1. NiSn6Bi in C2/m, (110) surface, 17.1 Å film: SG4 electron work function 4.07 eV
2. calcium rhodium gallium silicide (CaRh2GaSi) in No. 107, (100)-oriented surface, 8.2 Å film: r²SCAN electron work function 4.14 eV